DFT results

[sX-LDA] monoclinic Al2NP (Cm), uniaxial [100] strain of -2%: theoretical band gap = 0.55 eV
[HSE06 hybrid DFT] tetragonal LiAgB2Te4 (I-4): theoretical band gap = 2.07 eV
[HSE12s] MgZn5S4Te2 (P3m1): theoretical band gap = 1.25 eV
[DD-RSH-CAM] orthorhombic Ge2ZrTiO8 (Imm2): theoretical band gap = 4.56 eV